Within DFT-PBEsol, a neutral Kr interstitial defect in H4CoO2Br2 (space group #12) (27-atom simulation cell) is found to have a largest displacement magnitude among host-lattice atoms of 2.300 angstrom. Within DFT-r2SCAN, a neutral Cu interstitial defect in AlCrF6 (space group #148) (32-atom simulation cell) is found to have a largest displacement magnitude among host-lattice atoms of 0.138 angstrom. A neutral H interstitial defect in Sn3Sr5 (space group #69) (32-atom simulation cell) was studied in DFT-r2SCAN, where its largest displacement magnitude among host-lattice atoms equals 0.207 angstrom. The neutral Ga self-interstitial in Bi2GaY6 (space group #189) (27-atom simulation cell) was studied in DFT-r2SCAN, where its largest displacement magnitude among host-lattice atoms equals 1.230 angstrom. A neutral C interstitial in Nb3TiC2Ge2 (space group P3m1) (32-atom cell) was studied in DFT-r2SCAN, where its largest displacement magnitude among host-lattice atoms equals 0.115 angstrom. Within DFT-r2SCAN, a neutral H interstitial defect in W2BiAgO8 (space group #82) (24-atom simulation cell) is found to have a largest displacement magnitude among host-lattice atoms of 0.479 angstrom. The neutral Sr self-interstitial in MoCaSr2N4 (space group #31) (32-atom simulation cell) was studied in DFT-HSE06, where its largest displacement magnitude among host-lattice atoms equals 1.823 angstrom. Within DFT-r2SCAN, the neutral As self-interstitial in Al3GaAs4 (space group #8) (32-atom simulation cell) is found to have a largest displacement magnitude among host-lattice atoms of 0.907 angstrom. Within DFT-r2SCAN, a neutral F interstitial defect in Ge15C (space group #1) (32-atom simulation cell) is found to have a largest displacement magnitude among host-lattice atoms of 0.033 angstrom. Within DFT-HSE06, a neutral N-site vacancy (3-fold site) in BSiPN4 (space group #146) (56-atom simulation cell) is found to have a largest displacement magnitude among host-lattice atoms of 0.284 angstrom. A neutral Ir interstitial in La2Ir4Sn3Ge (space group P-4m2) (30-atom cell) was studied in DFT-r2SCAN, where its largest displacement magnitude among host-lattice atoms equals 1.293 angstrom. A neutral N-site vacancy (site 2 of 3) in Al2B4N5As (space group #146) (48-atom simulation cell) was studied in DFT-HSE06, where its largest displacement magnitude among host-lattice atoms equals 0.257 angstrom. A neutral N interstitial in Li2HfF6 (space group P-31m) (27-atom cell) was studied in DFT-HSE06, where its largest displacement magnitude among host-lattice atoms equals 0.450 angstrom. A neutral Li interstitial defect in SnAl2ZnN4 (space group #6) (32-atom simulation cell) was studied in DFT-r2SCAN, where its largest displacement magnitude among host-lattice atoms equals 0.233 angstrom. Within DFT-PBEsol, a neutral In-on-Y antisite (14-fold site) in Y6FeIn2 (space group P-62m) (27-atom cell) is found to have a largest displacement magnitude among host-lattice atoms of 0.332 angstrom. Within DFT-r2SCAN, the neutral Zn self-interstitial in Zn3HgCd2Se6 (space group #156) (36-atom simulation cell) is found to have a largest displacement magnitude among host-lattice atoms of 2.639 angstrom.